SiCl* + H* → HCl* + Si* on TaSi2 (10-12), Si-terminated surface by harmonic transition-state theory on optB88-vdW//rev-vdW-DF2 (remark: the same calculation in rev-vdW-DF2 missed its lab check on barriers) -> log10 of the forward rate constant in s⁻¹ (200 °C, per site at unit coverages) -5.7, log10 of the forward rate constant in s⁻¹ (300 °C, per site at unit coverages) -2.4, log10 of the forward rate constant in s⁻¹ (400 °C, per site at unit coverages) -0.1, log10 of the backward rate constant in s⁻¹ (300 °C, per site at unit coverages) 7.3
elementary step SiBrI3* + * → SiBrI2* + I* on C54-TiSi2(111) with Si termination by harmonic transition-state theory on r²SCAN+rVV10//rev-vdW-DF2 (remark: the same calculation in rev-vdW-DF2 missed its lab check on barriers) -> log10 of the forward rate constant in s⁻¹ (200 °C) 10.6, log10 of the forward rate constant in s⁻¹ (300 °C) 11.0, log10 of the forward rate constant in s⁻¹ (400 °C) 11.3, log10 of the backward rate constant in s⁻¹ (300 °C, per site at unit coverages) 0.1, log10 of the reaction probability per collision from the gas (300 °C) -0.8
the reaction Si2H6* → SiH3SiH2* + H* on Mo(110) precovered with 4.5 N(CH3)2 per nm², 1.12 nm² cell by harmonic transition-state theory on optB88-vdW//rev-vdW-DF2 (remark: the same calculation in rev-vdW-DF2 missed its lab check on clean surfaces' barriers; it may split as it lands; the saddle is mainly another motion than the bond's breaking) -> log10 of the forward rate constant in s⁻¹ (200 °C) 1.0, log10 of the forward rate constant in s⁻¹ (300 °C) 2.7, log10 of the forward rate constant in s⁻¹ (400 °C) 3.9
C2H4_ads → 2 CH2_ads on PtSi(011) (Si-term., b < a < c) by harmonic transition-state theory on r²SCAN+rVV10//rev-vdW-DF2 (remark: the same calculation in rev-vdW-DF2 missed its lab check on barriers) -> log10 of the forward rate constant in s⁻¹ (200 °C) -9.8, log10 of the forward rate constant in s⁻¹ (300 °C) -5.5, log10 of the forward rate constant in s⁻¹ (400 °C) -2.5, log10 of the backward rate constant in s⁻¹ (300 °C, per site at unit coverages) 5.6, log10 of the reaction probability per collision from the gas (300 °C) -4.4
the reaction cyclo[CH2CHCHCHCHCH]* → C6H6* + H* on Rh(111) precovered with 7.9 CO per nm², 1.01 nm² cell by harmonic transition-state theory on optB88-vdW//rev-vdW-DF2 (remark: the same calculation in rev-vdW-DF2 missed its lab check on clean surfaces' barriers) -> log10 of the forward rate constant in s⁻¹ (200 °C) 9.7, log10 of the forward rate constant in s⁻¹ (300 °C) 10.3, log10 of the forward rate constant in s⁻¹ (400 °C) 10.7, log10 of the backward rate constant in s⁻¹ (300 °C, per site at unit coverages) 4.4
surface decomposition of RuCl2(CO)2* to RuCl(CO)2* + Cl* on the Al termination of RuAl(100) by harmonic transition-state theory on rev-vdW-DF2 (remark: this method missed its lab check on barriers; the barrier may be too low, as DFT didn't follow the whole path) -> log10 of the forward rate constant in s⁻¹ (200 °C) 10.3, log10 of the forward rate constant in s⁻¹ (300 °C) 11.0, log10 of the forward rate constant in s⁻¹ (400 °C) 11.5, log10 of the backward rate constant in s⁻¹ (300 °C, per site at unit coverages) 4.0
formation of cyclo[C(CH2CH3)CH2CH2CH2CH2CH]* and H* from cyclo[C(CH2CH3)CH2CH2CH2CH2CH2]* on the Ru(10-15) facet by harmonic transition-state theory on RPBE//rev-vdW-DF2 -> log10 of the forward rate constant in s⁻¹ (200 °C) 12.3, log10 of the forward rate constant in s⁻¹ (300 °C) 12.5, log10 of the forward rate constant in s⁻¹ (400 °C) 12.6, log10 of the backward rate constant in s⁻¹ (300 °C, per site at unit coverages) 5.3
SiHOH* → OH* + SiH* on Ru/Si-terminated RuSi(110) with the CsCl structure by harmonic transition-state theory on optB88-vdW//rev-vdW-DF2 (remark: the same calculation in rev-vdW-DF2 missed its lab check on barriers) -> log10 of the forward rate constant in s⁻¹ (200 °C) 1.9, log10 of the forward rate constant in s⁻¹ (300 °C) 3.7, log10 of the forward rate constant in s⁻¹ (400 °C) 5.0, log10 of the backward rate constant in s⁻¹ (300 °C, per site at unit coverages) 9.2